Calculated properties

Compound	Space group	Theory	B$_0$ [GPa]
Ti3V2Mn3	R3m	r2SCAN	99
Ca$_2$IrIn$_8$	P4/mmm	r2SCAN	57
AgPt$_2$Se$_3$	P-3m1	r2SCAN+rVV10	72
indium pyrosilicate	C2/m	r2SCAN+rVV10	173
WPt$_2$	Immm	r2SCAN	316
Fe$_5$Cr(PO$_4$)$_6$	C2/m	r2SCAN+U	114
YMoFe$_{11}$	Imm2	r2SCAN	146
MgInAlTe4	I-4	r2SCAN+rVV10	31
KYMnWO$_6$	P2$_1$	r2SCAN+U	117
CaRh$_3$B$_2$	P6/mmm	r2SCAN	207
V2PdN	P63/mmc	r2SCAN	233
Cu$_4$TiS$_4$	I-42m	r2SCAN	84
Fe$_2$Si$_3$	P-3m1	r2SCAN	226
CoAlSi	Pnma	r2SCAN	150
YCo3GeB	P6/mmm	r2SCAN	181
MoZnAl$_2$	I4/mmm	r2SCAN	154
anti-Ruddlesden–Popper Ca$_4$As$_2$O	-	r2SCAN	62
Ra$_2$GaSbS$_5$	Pnma	r2SCAN+rVV10	31
ZrCrSi	Pnma	r2SCAN	126
FeCo$_5$Ga$_6$	Immm	r2SCAN	161
Na2ZrBr6	R-3	r2SCAN+rVV10	14
LaIrO5	P-1	r2SCAN	68
Li$_2$Fe$_5$Si$_5$O$_{16}$	P1	r2SCAN+U	59
FeCoB$_2$	Pmc2$_1$	r2SCAN	278